{"compound": "CdCu2SiTeS3", "space_group": "Pmn21", "method": "DD-r2SCANH with spin-orbit coupling", "calculated band gap [eV]": 1.81}
{"compound": "YAgO2", "space_group": "P63/mmc", "method": "HSEsol", "calculated band gap [eV]": 3.91}